First-principles data

PBE0-D3(BJ)//ωB97X-D3(BJ) run on gas-phase EI fragmentation pathway CHFBr2 + e⁻ → CFBr2 + H⁺ + 2e⁻ finished: thermochemical threshold energy at 0 K = 17.56 eV
HSE06 on r2SCAN geometries run on glassy Ga2O3, O atom (bonded to 3 Ga; 3.22 Å from the defect) at an O vacancy holding one H (charge -1; as H on metal; the missing O was bonded to 3 Ga; nearest metals Ga at 1.6 Å, Ga at 1.9 Å, Ga at 2.4 Å, Ga at 3.2 Å and Ga at 3.5 Å) (remark: such values missed their lab check; a learned potential made the glass; metals trap two of the electrons, and in HSE06 such forms are almost never as stable as charge +1) finished: quadrupole coupling C_Q of ¹⁷O = 3.22 MHz
optB88-vdW//rev-vdW-DF2 run on the reaction SiF2N(CH3)2* → SiFN(CH3)2* + F* on Si-terminated tetragonal WSi2(112) (remark: the same calculation in rev-vdW-DF2 missed its lab check) finished: activation barrier from the adsorbed reactant = 0.72 eV
RPBE-D3//r2SCAN+rVV10 run on WF6(ads) on bare monoclinic-phase HfO2(-111), coverage 0.76 per nm², reacted: split into WF5 (on Hf and O) and F (on Hf), 1 W-F bond opened (remark: not checked against measurements; other products may be lower) finished: reactive adsorption energy from the gas (negative if exothermic) = -1.83 eV
r2SCAN-D4//ωB97X-D3(BJ) run on ion-pair production in the gas phase (e + GaI2 → GaI⁺ + I⁻ + e) (remark: not checked against measurements) finished: thermochemical threshold energy at 0 K = 7.33 eV
r2SCAN-D4//PBE0-D3(BJ) run on the gas-phase reaction Ge(NEt2)2 → GeH(NEt2) + EtN=CHMe (remark: not checked against measurements) finished: activation enthalpy at 298 K (one step) = 117.0 kJ/mol
optB88-vdW//rev-vdW-DF2 run on C2H2(ads) → 2 CH(ads) on Rh(111) with 15.9 preadsorbed Si atoms per nm², 1.01 nm² cell (remark: the same calculation in rev-vdW-DF2 missed its lab check on clean surfaces' barriers) finished: activation barrier from the adsorbed reactant = 1.03 eV, reverse activation barrier from the separately adsorbed products = 1.43 eV, energy of the transition state relative to the gas-phase reactant = -0.93 eV
PBEsol on r2SCAN geometries run on TiSi2 in Fddd, Fe on Ti's site finished: magnetic moment of Fe = 0.0 μB